According to r2SCAN+rVV10, (1-ethyl-1,4-cyclohexadiene)(ethylbenzene)ruthenium adsorbed on Al₂O₃ (amorphous, 7.2 surface F per nm²) (1.11 nm² supercell) (remark: one patch of a glass that a learned potential made; the slab has a lower form) has a shortest distance from the molecule's C to the surface's Al of 2.07 Å, an elongation of the molecule's most stretched Ru-C bond on adsorption of 5 % and a net Bader charge of the adsorbed molecule of 0.10 e.

At the transition-state theory on r2SCAN+rVV10 level, the reaction C3H9OSi* + H* → C3H10OSi at a full inhibitor layer of (dimethylamino)trimethylsilane (bound by SiMe3(NMe2) + H* → SiC3H9* + C2H7N; 2.8 per nm²) on OH-terminated wz-CoO(0001), 5.7 bridge-bonded OH per nm², a model for cobalt's native oxide (1.40 nm² supercell) (remark: this method missed its lab check on layers' densities and losses; the saddle may be that of another motion) shows a log10 of the net rate per site in s⁻¹, ignoring competing reactions (150 °C) of -11.1, a log10 of the net rate per site in s⁻¹, ignoring competing reactions (250 °C) of -5.5, a log10 of the net rate per site in s⁻¹, ignoring competing reactions (350 °C) of -1.6 and a log10 of the net rate per site in s⁻¹, ignoring competing reactions (450 °C) of 1.1.

According to optB88-vdW//r2SCAN+rVV10, the reaction MoO2Cl2 → MoOCl2* + O* on Mo(110) with a (2×1) overlayer of 0.5 ML O in threefold hollow sites (1.12 nm² supercell) (remark: r2SCAN+rVV10 missed its lab check on barriers; a higher saddle may lie on the way) has a transition-state energy (relative to the separated reactants) of -1.88 eV.

At the transition-state theory on optB88-vdW//r2SCAN+rVV10 level, the reaction C2H5O* → C2H4O + H* at a full inhibitor layer of ethanol (bound by EtOH → C2H5O* + ½ H2; 5.4 per nm²) on Co(0001) (clean surface) (1.47 nm² supercell) (remark: r2SCAN+rVV10 missed its lab check on layers' densities and losses) shows a Arrhenius activation energy of the forward reaction (250 °C) of 0.93 eV, a log10 of the rate constant of the forward reaction in s⁻¹ (250 °C) of 4.2 and a log10 of the reverse rate constant in s⁻¹ (250 °C) of 10.9.

According to transition-state theory on rev-vdW-DF2//r2SCAN+rVV10, the reaction [C4H9S]* + MoCl5 → Cl* + [C4H9S]MoCl4 at a full inhibitor layer of butanethiol (bound by BuSH → C4H9S* + ½ H2; 5.4 per nm²), less one molecule per cell, on Pt(111) (clean surface) (10 Pa gas pressure, 1.67 nm² cell) (remark: not checked against measurements; a lower path may exist; from a constrained structure, not a true saddle; the products lie above the transition state; the separated products may be too high; the top may be a constrained point on the way into the layer; with estimated vibrations) has a log10 of the net rate per site in s⁻¹, ignoring competing reactions (250 °C) of -0.5, a log10 of the net rate per site in s⁻¹, ignoring competing reactions (400 °C) of 0.9 and a log10 of the net rate per site in s⁻¹, ignoring competing reactions (550 °C) of 1.7.

At the ωB97M-V//r2SCAN+rVV10 level, the reaction C4H7O2* + H2O → nPrCOOH + OH* at a full inhibitor layer of butanoic acid (bound by nPrCOOH + OH* → C4H7O2* + H2O; 5.0 per nm²) on amorphous HfO₂ surface with an OH density of 6.7 nm⁻² (1.19 nm² supercell) (remark: r2SCAN+rVV10 missed its lab check on layers' densities and losses; one patch of a glass that a learned potential made) shows a reaction energy (from the separated reactants to the separated products) of 1.32 eV.

At the optB88-vdW//r2SCAN+rVV10 level, the reaction Ru(chd)(C6H5)* + H2 → RuH(C6H5)(chd·H)* on Cu2O(100) with 5.6 bridging OH per nm² (a model of copper's native oxide), carrying the product of Ru(C6H6)(chd) → C12H13Ru* + H* (by C-H scission, and then H2O leaves to the gas, taking the surface's OH with it) (1.43 nm² supercell) (remark: not checked against measurements; a barrierless path may exist; a lower path may exist; the precursor's own reaction is doubtful) shows an activation barrier (from the adsorbed state) of 1.50 eV and a transition-state energy (relative to the separated reactants) of 1.38 eV.

At the transition-state theory on rev-vdW-DF2//r2SCAN+rVV10 level, MoCl5 adsorbed on a full inhibitor layer of octylphosphonic acid (bound by OctPO3H2 → PC8H18O3* + ½ H2; 5.4 per nm²), less one molecule per cell, on W(110) (clean surface) (10 Pa gas pressure, 1.48 nm² cell) (remark: not checked against measurements; the adsorbed precursor is ionized, so this holds only at about one per cell; the reference layer relaxed to a lower form; with estimated vibrations) shows a log10 of the equilibrium fractional coverage by the intact molecule, ignoring reactions (400 °C) of -3.8.

According to r2SCAN+rVV10, the reaction O-H* + Ru(PhEt)(Et-chd) → O-Ru(PhEt)(Et-chd·H)* (Ru(PhEt)(Et-chd) = (1-ethyl-1,4-cyclohexadiene)(ethylbenzene)ruthenium) on amorphous Si2N2O with 1.7 NH2, 3.4 OH and 3.4 NH per nm² (1.18 nm² cell) (remark: one patch of a glass that a learned potential made; the slab has a lower form) has a Bader charge of the reacting O atom at the transition state of -1.57 e, a Bader charge of the reacting H atom at the transition state of 0.18 e, a Bader charge of the reacting Ru atom at the transition state of 0.81 e and a Bader charge of the reacting C atom at the transition state of -0.12 e.

According to transition-state theory on optB88-vdW//r2SCAN+rVV10, the reaction C3H9Si* + HNMe2 → C5H15NSi + H* (HNMe2 = dimethylamine) at a full inhibitor layer of (dimethylamino)trimethylsilane (bound by SiMe3(NMe2) + H* → SiC3H9* + C2H7N; 0.7 per nm²) on model SiOCH: methylated a-SiO₂, 2.8 Si-CH₃ nm⁻², 1.4 OH nm⁻² (10 Pa gas pressure, 1.45 nm² cell) (remark: r2SCAN+rVV10 missed its lab check on layers' densities and losses; a higher saddle may lie on the way; one patch of a glass that a learned potential made; the slab may have a lower form) has a Arrhenius activation energy of the reaction from the adsorbed state (250 °C) of 1.08 eV, a log10 of the rate constant of the reaction from the adsorbed state in s⁻¹ (250 °C) of -0.1, a log10 of the reverse rate constant in s⁻¹ (250 °C) of 7.4 and a log10 of the reaction probability per collision (250 °C) of -12.1.

At the transition-state theory on rev-vdW-DF2//r2SCAN+rVV10 level, the reaction [C4H7O2]* + HfCp(NMe2)3 → NMe2* + [C4H7O2]Hf(C5H5)(NMe2)2* (HfCp(NMe2)3 = (cyclopentadienyl)tris(dimethylamido)hafnium) at a full inhibitor layer of butanoic acid (bound by nPrCOOH → C4H7O2* + ½ H2; 6.1 per nm²), less one molecule per cell, on bare Cu(111) (1.48 nm² cell, gas at 10 Pa) (remark: not checked against measurements; a structure isn't fully relaxed; a surface atom is drawn up, over an unknown barrier; from a constrained structure, not a true saddle; the final products' energy is unknown; with estimated vibrations) shows a log10 of the net rate per site in s⁻¹, ignoring competing reactions (150 °C) of -43.7, a log10 of the net rate per site in s⁻¹, ignoring competing reactions (250 °C) of -35.8 and a log10 of the net rate per site in s⁻¹, ignoring competing reactions (350 °C) of -30.5.

According to r2SCAN+rVV10, H2 adsorbed on a full inhibitor layer of 1-hexyne (bound by BuCCH → C6H9* + ½ H2; 5.6 per nm²) on clean (100) surface of TiN (1.78 nm² supercell) (remark: this method missed its lab check on layers' densities and losses) has a molecular adsorption energy (negative if bound) of -0.34 eV.

At the r2SCAN+rVV10 level, the reaction N-H* + HfCp(NMe2)3 → N-Hf(C5H5)(NMe2)2* + HNMe2 (HfCp(NMe2)3 = (cyclopentadienyl)tris(dimethylamido)hafnium) on amorphous Si₃N₄ surface with 4.3 NH₂ nm⁻² and 4.3 NH nm⁻² (1.16 nm² supercell) (remark: not checked against measurements; its edge-sharing tetrahedra may be unusually reactive; one patch of a glass that a learned potential made; the slab has a lower form) shows a reaction energy (from the separated reactants to the adsorbed products) of -0.99 eV, a reaction energy (from the separated reactants to the separated products) of -0.83 eV and a desorption energy of the gaseous product of 0.16 eV.

At the ωB97M-V//r2SCAN+rVV10 level, the reaction Cl* + PH2(tBu) → PH(tBu)* + HCl (PH2(tBu) = (tert-butyl)phosphine) on Si₀.₅Ge₀.₅(100)-(2×1):Cl (1 Cl per dimer atom) (1.22 nm² supercell) (remark: not checked against measurements; one random arrangement of the alloy) shows a reaction energy (from the separated reactants to the separated products) of 0.06 eV.

At the transition-state theory on r2SCAN+rVV10 level, the reaction O-H* + Ru(EtCp)(dmpd) → O-Ru(dmpd)* + EtCpH (Ru(EtCp)(dmpd) = (2,4-dimethylpentadienyl)(ethylcyclopentadienyl)ruthenium) on amorphous Ta₂O₅ surface with an OH density of 4.7 nm⁻² (10 Pa gas pressure, 1.27 nm² cell) (remark: this method missed its lab check on sticking probabilities; one patch of a glass that a learned potential made; the product can fall back, so it assumes a further step that takes 1 s; the saddle may be that of another motion; the slab has a lower form) shows a log10 of the net rate per site in s⁻¹, ignoring competing reactions (150 °C) of -8.7, a log10 of the net rate per site in s⁻¹, ignoring competing reactions (250 °C) of -8.2, a log10 of the net rate per site in s⁻¹, ignoring competing reactions (350 °C) of -6.4 and a log10 of the net rate per site in s⁻¹, ignoring competing reactions (450 °C) of -5.0.

At the transition-state theory on r2SCAN+rVV10 level, the reaction MoO2Cl2 → MoO2Cl* + Cl* at a full inhibitor layer of butanethiol (bound by BuSH → C4H9S* + ½ H2; 6.5 per nm²) on clean (110) surface of NiAl (10 Pa gas pressure, 0.92 nm² cell) (remark: not checked against measurements; a product has no bond to the surface, and might desorb; an inhibitor lifts off the surface, over an unknown barrier; from a constrained structure, not a true saddle; includes a rearrangement of the surface; the inhibitors move aside, over an unknown barrier; the product can fall back, so it assumes a further step that takes 1 s; the top may be a constrained point on the way into the layer; with estimated vibrations) shows a log10 of the net rate per site in s⁻¹, ignoring competing reactions (250 °C) of -8.4, a log10 of the net rate per site in s⁻¹, ignoring competing reactions (400 °C) of -9.5 and a log10 of the net rate per site in s⁻¹, ignoring competing reactions (550 °C) of -10.3.

According to transition-state theory on optB88-vdW//r2SCAN+rVV10, the reaction CoCp2 → C10H9Co* + H* (by C-H scission, and then H2O leaves to the gas, taking the surface's OH with it; CoCp2 = bis(cyclopentadienyl)cobalt) on disordered RuO2 layer on Ru(0001), with 3.8 OH per nm² (a model of ruthenium's native oxide) (1.57 nm² cell, gas at 10 Pa) (remark: r2SCAN+rVV10 missed its lab check on sticking probabilities; its electronic state is in doubt; one patch of a glass that a learned potential made) has a log10 of the reverse rate constant in s⁻¹ (250 °C) of 10.3 and a log10 of the reaction probability per collision (250 °C) of 0.0.

At the transition-state theory on optB88-vdW//r2SCAN+rVV10 level, the reaction MoCl5 → MoCl4* + Cl* at a full inhibitor layer of acetic acid (bound by AcOH + OH* → C2H3O2* + H2O; 3.4 per nm²) on amorphous WO3 with 4.1 OH per nm² (a model of tungsten's native oxide) (1.46 nm² cell, gas at 10 Pa) (remark: not checked against measurements; one patch of a glass that a learned potential made; with estimated vibrations) shows a Arrhenius activation energy of the reaction from the adsorbed state (400 °C) of 0.50 eV, a log10 of the rate constant of the reaction from the adsorbed state in s⁻¹ (400 °C) of 9.4, a log10 of the reverse rate constant in s⁻¹ (400 °C) of 6.5 and a log10 of the forward rate per site in s⁻¹, ignoring the reverse reaction (400 °C) of 3.4.

At the transition-state theory on HSE06-D3(BJ)//r2SCAN+rVV10 level, the reaction NiCp2 → NiC10H10* (in which the surface's Si-Si bond parts; NiCp2 = bis(cyclopentadienyl)nickel) on Si(100)-(2×1):H with one H per dimer atom (10 Pa gas pressure, 1.18 nm² cell) (remark: r2SCAN+rVV10 missed its lab check on sticking probabilities; a spin crossing wasn't calculated; its electronic state is in doubt; with estimated vibrations) shows a log10 of the net rate per site in s⁻¹, ignoring competing reactions (150 °C) of -19.0, a log10 of the net rate per site in s⁻¹, ignoring competing reactions (250 °C) of -15.4, a log10 of the net rate per site in s⁻¹, ignoring competing reactions (350 °C) of -13.0 and a log10 of the net rate per site in s⁻¹, ignoring competing reactions (450 °C) of -11.4.

At the transition-state theory on r2SCAN+rVV10 (no better than guessing on published processes) level, the initial uptake of MoF6 with no inhibitor on bare Mo(110) versus β-Si3N4(0001) with 6.0 Si-H and 6.0 NH per nm² (at 10 Pa precursor) (remark: this method missed its lab check on sticking probabilities; first steps on ideal surfaces, not a film's selectivity; this approach missed its lab check on selectivity; uptake on H-terminated Si3N4 is rough; uptake on Mo(110) may be too high) shows a log10 of the uptake rate on Mo(110) over that on H-terminated Si3N4 (250 °C) of 0.0.

According to HSE06-D3(BJ)//r2SCAN+rVV10, the reaction O-H* + MoCl5 → O-MoCl4* + HCl at a full inhibitor layer of (dimethylamino)trimethylsilane (bound by SiMe3(NMe2) + H* → SiC3H9* + C2H7N; 2.3 per nm²) on hydroxylated rutile SnO2(110), with 4.7 terminal OH and 4.7 bridging OH per nm² (1.29 nm² cell) (remark: not checked against measurements; sensitive to the slab's thickness) has a reaction energy (from the separated reactants to the separated products) of 1.16 eV.

At the transition-state theory on r2SCAN+rVV10 level, the reaction Ru(acac)3 → C15H20O6Ru* + H* (by C-H scission; Ru(acac)3 = tris(acetylacetonato)ruthenium) at a full inhibitor layer of bis(dimethylamino)dimethylsilane (bound by SiMe2(NMe2)2 → SiC6H17N2* + ½ H2; 1.9 per nm²), less one molecule per cell, on bare Ru(0001) (1.57 nm² cell, gas at 10 Pa) (remark: not checked against measurements; from a constrained structure, not a true saddle; the top may be a constrained point on the way into the layer; with estimated vibrations) shows a Arrhenius activation energy of the reaction from the adsorbed state (250 °C) of 0.84 eV, a log10 of the prefactor of the reaction from the adsorbed state in s⁻¹ (250 °C) of 12.1, a log10 of the rate constant of the reaction from the adsorbed state in s⁻¹ (250 °C) of 4.0, a log10 of the reverse rate constant in s⁻¹ (250 °C) of -5.3 and a log10 of the reaction probability per collision (250 °C) of -3.8.

According to transition-state theory on rev-vdW-DF2//r2SCAN+rVV10, tricarbonyl(trimethylenemethane)ruthenium adsorbed on a full inhibitor layer of ethanol (bound by EtOH + OH* → C2H5O* + H2O; 3.4 per nm²), less one molecule per cell, on amorphous MoO₃, OH coverage 4.1 nm⁻² (native MoOx model) (1.46 nm² supercell) (remark: not checked against measurements; one patch of a glass that a learned potential made; with estimated vibrations) has a log10 of the rate constant of molecular desorption in s⁻¹ (150 °C) of 12.2.

At the transition-state theory on r2SCAN+rVV10 level, MoO2Cl2 adsorbed on a full inhibitor layer of butanethiol (bound by BuSH → C4H9S* + H*; 3.6 per nm²), less one molecule per cell, on CoSi₂(111) (bare, Si-Co-Si termination) (1.10 nm² supercell) (remark: not checked against measurements; with estimated vibrations) shows a Arrhenius activation energy of molecular desorption (400 °C) of 2.36 eV, a log10 of the prefactor of molecular desorption in s⁻¹ (400 °C) of 19.3, a log10 of the rate constant of molecular desorption in s⁻¹ (250 °C) of -3.5, a log10 of the rate constant of molecular desorption in s⁻¹ (400 °C) of 1.6 and a log10 of the rate constant of molecular desorption in s⁻¹ (550 °C) of 4.8.